{"compound": "amorphous hydrogenated silicon carbide (a-SiC:H) containing 42 at.% hydrogen (Si40C44H60 model)", "system": "reaction Si-CH3 + HBr → Si-Br + CH4 of one molecule with one Si-CH3 bond, one scissile bond of 1.88 Å picked for a low-energy TS, attacked Si centre bearing 4 C, departing C bearing 3 H and 1 Si at 106°, 108° and 120° to the scissile bond", "method": "rev-vdW-DF2 on r²SCAN+rVV10 geometries", "remark": "barely checked against measurements; the glass is a bond-switching model; probably about 0.2 eV too low, to judge by coupled cluster on molecules", "transition-state energy relative to the gas-phase molecule and pristine glass [eV]": 1.28, "barrier to reaction from the molecule's energetically most favourable state beside the bond [eV]": 0.65}
{"compound": "amorphous-phase GeSe2", "system": "reaction Ge-Se + H2O → Ge-OH + H-Se of one molecule with one Ge-Se bond, 3-bond average, typical sites", "method": "PBE0-D3(BJ) on r²SCAN+rVV10 geometries", "remark": "barely checked against measurements; a learned potential made the glass; probably about 0.2 eV too low, to judge by coupled cluster on molecules; at some sites a higher saddle may lie on the way", "transition-state energy relative to the gas-phase molecule and pristine glass [eV]": 1.05, "barrier to reaction from the molecule's energetically most favourable state beside the bond [eV]": 1.43}
{"compound": "amorphous GeSe", "system": "reaction Ge-Se + CH3OH → Ge-OCH3 + H-Se of one molecule with one Ge-Se bond, at one 2.42 Å bond picked as typical, with the attacked Ge bonded to 3 Se and 1 Ge, and the leaving Se to 2 Ge at an angle of 93° to the bond", "method": "r²SCAN on r²SCAN+rVV10 geometries", "remark": "barely checked against measurements; a learned potential made the glass; probably about 0.2 eV too low, to judge by coupled cluster on molecules; leaves out any barrier to the bond's final parting; a higher saddle may lie on the way", "transition-state energy relative to the gas-phase molecule and pristine glass [eV]": 3.03, "barrier to reaction from the molecule's energetically most favourable state beside the bond [eV]": 1.59}
{"compound": "CH2-bridged OSG (SiCOH) with CH2 at 25% of the bridging sites (modeled as Si32C16O48H32)", "system": "reaction Si-O + H2S → Si-SH + H-O of one molecule with one Si-O bond, single typical site: bond length 1.62 Å, Si under attack with 3 O and 1 C neighbors, departing O with 2 Si neighbors and a bond angle of 133°", "method": "r²SCAN on r²SCAN+rVV10 geometries", "remark": "barely checked against measurements; the glass is a bond-switching model; probably about 0.2 eV too low, to judge by coupled cluster on molecules; the attacked bond doesn't fully break", "transition-state energy relative to the gas-phase molecule and pristine glass [eV]": 2.60, "barrier to reaction from the molecule's energetically most favourable state beside the bond [eV]": 2.90}
{"compound": "a-SiOₓ (x = 1.5, Si44O66 model)", "system": "reaction Si-O + H2 → Si-H + H-O of one molecule with one Si-O bond, at one 1.65 Å bond picked for a low product, with the attacked Si bonded to 2 O and 2 Si, and the leaving O to 2 Si at an angle of 153° to the bond", "method": "PBE0-D3(BJ) on r²SCAN+rVV10 geometries", "remark": "barely checked against measurements; the glass is a bond-switching model; probably about 0.2 eV too low, to judge by coupled cluster on molecules", "transition-state energy relative to the gas-phase molecule and pristine glass [eV]": 2.01, "barrier to reaction from the molecule's energetically most favourable state beside the bond [eV]": 2.00}
{"compound": "porous OSG low-k dielectric (SiCOH) with Si:CH3 = 3:2 (represented by Si27C18O45H54)", "system": "reaction Si-O + CH3OH → Si-OCH3 + H-O of one molecule with one Si-O bond, single typical site: bond length 1.62 Å, Si under attack with 3 O and 1 C neighbors, departing O with 2 Si neighbors and a bond angle of 139°", "method": "r²SCAN+rVV10", "remark": "barely checked against measurements; the glass is a bond-switching model; probably about 0.2 eV too low, to judge by coupled cluster on molecules", "transition-state energy relative to the gas-phase molecule and pristine glass [eV]": 1.48, "barrier to reaction from the molecule's energetically most favourable state beside the bond [eV]": 1.92}
{"compound": "H-terminated Ge(100)-(2×1) (one H per dimer atom)", "system": "etch step (*Ge)2(*GeH)Ge(NH2) + HCl(g) → (*Ge)2GeCl(NH2) + *GeH2 (HCl breaking the Ge-Ge dimer bond), 1.28 nm² supercell", "method": "rev-vdW-DF2//r²SCAN+rVV10", "remark": "r2SCAN+rVV10 missed its lab check on barriers; a higher saddle may lie on the way", "energy of the transition state with respect to the infinitely separated reactants [eV]": 0.70, "Ea,rev [eV]": 1.33}
{"compound": "amorphous SiO2 with one OH group to six Si (modelled as Si36O75H6)", "system": "reaction Si-O + H2S → Si-SH + H-O of one molecule with one Si-O bond, at one 1.61 Å bond picked as typical, with the attacked Si bonded to 4 O, and the leaving O to 2 Si at an angle of 156° to the bond", "method": "r²SCAN+rVV10", "remark": "barely checked against measurements; the glass is a bond-switching model; probably about 0.2 eV too low, to judge by coupled cluster on molecules", "transition-state energy relative to the gas-phase molecule and pristine glass [eV]": 2.25, "barrier to reaction from the molecule's energetically most favourable state beside the bond [eV]": 2.47}
{"compound": "a-SiOₓ (x = 1.75, Si40O70 model)", "system": "reaction Si-O + HBr → Si-Br + H-O of one molecule with one Si-O bond, lowest value found among bonds of this type", "method": "r²SCAN on r²SCAN+rVV10 geometries", "remark": "barely checked against measurements; the glass is a bond-switching model; probably about 0.2 eV too low, to judge by coupled cluster on molecules", "transition-state energy relative to the gas-phase molecule and pristine glass [eV]": 0.63}